Simulation summary

| Formula | Symmetry | Case | Theory | Remark | Result |
|---|---|---|---|---|---|
| bare θ-TaN(0001), ending in Ta | - | Cl atom (bonded to 3 Ta of the surface) of reacted SiMe3Cl (split into C2H6Si (on Ta), CH3 (on Ta) and Cl (on Ta)), adsorbate coverage of 1.12 per nm² | RPBE ΔSCF on r2SCAN+rVV10 geometries | its lab check passed, but had no case like this; the surface is metastable, as it has a lower form; other products may be lower | binding energy of the Cl 2p3/2 photoemission line (zero at the Fermi level, calibrated using one measured line) 199.77 eV |
| Al2O3(s) | R-3c | etch reaction 1/2 Al2O3(s) + 3 HCl(g) + 2 PEt3(g) → AlCl3(PEt3)2(g) + 1.5 H2O(g) | RPBE//r2SCAN+rVV10 | only r2SCAN+rVV10 has a lab check's verdict | overall ΔE per removed atom -0.81 eV |
| α-cristobalite SiO2(101) with a single-silanol surface concentration of 4.9 × 10¹⁴ cm⁻² | - | reaction O-Si(NMe2)3* + H2O → O-Si(NMe2)2(OH)* + HNMe2 (co-reactant's ligand exchange; following O-H* + Si(NMe2)4 → O-Si(NMe2)3* + HNMe2; the grafted Si is bonded to one O of the surface), simulation cell of area 1.63 nm² | transition-state theory on r2SCAN+rVV10 | this method missed its lab check on barriers | log10 surface reaction rate constant (s⁻¹, from the adsorbed state, 300 °C) 2.0; log10 surface reaction rate constant (s⁻¹, from the adsorbed state, 400 °C) 3.4 |
| a-In–Ga–Zn–O with cation ratio In:Ga:Zn = 3:2:1 | - | O atom (neighbours Ga at 1.86 Å (which has 4 O), Ga at 1.98 Å (5 O), In at 2.18 Å (6 O), In at 2.26 Å (5 O); 3.97 Å from the defect) at an O vacancy (charge 0; the missing O was bonded to 2 In and 1 Ga; nearest metals In at 1.7 Å, In at 1.9 Å, Ga at 2.6 Å, Ga at 3.1 Å and Ga at 3.4 Å), broadening = 1 eV, energy calibrated to expt. ZnO peak | r2SCAN with a full core hole | not checked against measurements; a learned potential made the glass | O K-edge absorption intensity at the top of peak 1 of 3 (as a cross section) 1.19 Mb; σ_abs at O K-edge peak 2 of 3 0.74 Mb; oxygen K-edge X-ray absorption cross section at peak 3 of 3 0.74 Mb |
| rutile TiO2 | - | F dopant on an O site next to a F dopant on an O site, charge +1, spin 1/2, about C1 symmetry, nucleus: O with 3 Ti at 1.88 to 2.03 Å, 2.03 Å from the atom with the most spin | r2SCAN on HSE06 geometries | this charge is never the stable one; the sign means little, as η is near 1 | e²qQ/h for ¹⁷O 1.13 MHz |
| CHCHNH2 on Al-terminated NiAl(100) | - | - | rev-vdW-DF2 | this method missed its lab check | ΔE_f (vs. CH4(g), NH3(g), H2(g)) 0.51 eV |
| calcium and titanium co-doped GaN, hexagonal BN-like polymorph with planarity enforced, 16.7% and 16.7% of cation sites respectively | - | in-plane lattice fixed to that of wurtzite (0001) at +2% biaxial strain, one Ga32Ca8Ti8N48 special quasirandom structure | r²SCAN | not checked against measurements | relative energy with respect to the wurtzite film 291.8 meV per formula unit |
| initially bare GaN(10-10), after replacing 2 N by 3 O at 2.0 places per nm² | - | reaction 2 N(surface) + 3/2 O2(g) → 3 O(surface) + N2(g), cell area 0.99 nm² | rev-vdW-DF2//r2SCAN+rVV10 | not checked against measurements | coverage-averaged reaction energy, 0 → this coverage -8.60 eV |
| vacancy-compensated La-doped HfO2 in the antipolar Pbca structure, 6.25% La on cation sites, 1.56% V_O on O sites | - | film constrained in plane to the (001) net of the polar phase, biaxially strained by +3%, own lowest-energy orientation, alloy modeled by one Hf30La2O63 SQS | HSE06 on r2SCAN+rVV10 geometries | not checked against measurements | computed band gap E_g (counting any defect levels) 5.66 eV |
| aqueous [MoO3(C6H5O3)(OH)]²⁻ ion | - | octahedral, singlet, ligand bound by 1 carbonyl O and 1 phenolic O; ligand, in any protonation state: maltolate | ωB97M-V/SMD//B3LYP-D4 with 12 explicit outer waters | - | total intrinsic atomic orbital (IAO) charge on the outer waters -0.57 e |
| amorphous Si40O40N18C10H14 cell representing SiOCN with 11 at.% H | - | reaction Si-N + CH3OH → Si-OCH3 + H-N of one molecule with one Si-N bond, at one 1.74 Å bond picked for a low transition state, with the attacked Si bonded to 1 O and 3 N, and the leaving N to 3 Si at angles of 110° and 115° to the bond, at the transition state | r2SCAN+rVV10 | the glass is a bond-switching model; the attacked bond doesn't fully break | imaginary normal-mode frequency with the remainder of the glass matrix immobilized 917 1/cm; r(Si_attacked–N_leaving) 1.88 Å; separation between the Si under attack and the incoming molecule's O 1.91 Å; interatomic distance between the reacting molecule's O and the migrating H 1.27 Å; distance between the leaving N and the transferred H 1.23 Å |
| a single Al adatom at a close-packed step of W(110) | - | - | GGA-PBEsol | - | relative energy of the lower-edge step site (terrace = 0) -0.775 eV |
| the reaction SiH(CH3)3* → Si(CH3)3* + H* on Mo(110) precovered with 10.7 O per nm² | - | 1.12 nm² cell | harmonic transition-state theory on r2SCAN+rVV10//rev-vdW-DF2 | the same calculation in rev-vdW-DF2 missed its lab check on clean surfaces' barriers; the layer has a lower arrangement that the search missed; the barrier may be too high, as the path starts above the reactants' lowest state; the saddle has no imaginary mode on a rigid slab; may be too fast, as any rise to the separated fragments isn't counted | lg(k_fwd/s⁻¹) at 200 °C 2.3; lg(k_fwd/s⁻¹) at 300 °C 4.0; lg(k_fwd/s⁻¹) at 400 °C 5.2 |
| cubic Y2O3 | - | F dopant on an O site next to a F dopant on an O site, charge +1, spin 1/2, about C1 symmetry, nucleus: O with 4 Y at 2.22 to 2.33 Å, 4.23 Å from the atom with the most spin | DD-PBE0 on HSE06 geometries | this charge is never the stable one | Fermi contact hyperfine coupling a_iso of ¹⁷O -12.0 MHz; uniaxial hyperfine constant b of the oxygen-17 nucleus (A∥ = a + 2b) -2.21 MHz; e²qQ/h for ¹⁷O -0.67 MHz; N↑ − N↓ in the atom's Voronoi cell 0.043 electrons |
| V_O in amorphous In-Sn-O (In:Sn = 1:1 at. ratio) | - | mean of the values at the individual sites | HISS | a learned potential made the glass; leaves out levels buried in the valence band, so may be too shallow; some of its traps are shallow in r2SCAN, and may ionise in a larger cell | E_d − E_C (filled KS defect level), q = 0 -1.48 eV |
| reaction Al(CH3CH(CH2)CH3)(N(CH3)2)* → Al(CH3CH(CH2)CH3)* + N(CH3)2* on Al-terminated D023-ZrAl3(110) | - | - | rev-vdW-DF2 | - | stretched Al-N bond length in the TS geometry (bond breaking) 3.11 Å; absolute value of the transition-state imaginary frequency, frozen slab 105 1/cm; net adsorbate charge at the transition state from Bader analysis -0.84 e; ΔZPE‡ (forward) -0.05 eV |